{"compound": "NbScO4", "space_group": "Cmmm", "system": "applied [001]–[100] shear of +6.75%", "method": "DFT-PBE", "orientationally averaged effective hole mass (harmonic average) [m_e]": 2.261, "strain energy per atom [meV per atom]": 20.66, "τ [GPa]": 8.087}
{"compound": "Y2SrSi2", "space_group": "P4mm", "system": "-2% strain applied along the [001] axis", "method": "DFT-PBE", "average volume per atom [Å³ per atom]": 36.6}